Simulation summary

GaGeO3 (P-31m); r²SCAN; B0 137 GPa
Li3AgS2 (Ibam); r²SCAN+rVV10; B0 43 GPa